tetragonal BaAu₂SnSb (I4̄m2, No. 119), (100) facet, 9.4 Å thick layer / r2SCAN meta-GGA / density of states within about 0.2 eV of the Fermi level 0.454 states/eV per atom